Crystal  Case  Method  Remark  Bader net atomic charge of the reacting N at the saddle point [e]  Bader net atomic charge of the reacting Ru at the saddle point [e]  Bader net atomic charge of the reacting C at the saddle point [e]
β-Si3N4(0001) with 6.0 OH/nm² and 6.0 NH/nm²  reaction [C4H12NSi]* + Ru(tmm)(CO)3 → [C4H12NSi]Ru(tmm)(CO)2* + CO (Ru(tmm)(CO)3 = tricarbonyl(trimethylenemethane)ruthenium) at a full inhibitor layer of bis(dimethylamino)dimethylsilane (bound by SiMe2(NMe2)2 + H* → SiC4H12N* + C2H7N; 2.0 per nm²), less one molecule per cell,, 1.50 nm² of surface per supercell  r²SCAN+rVV10  an unconfirmed saddle; the slab has a lower form  -1.45  0.87  1.10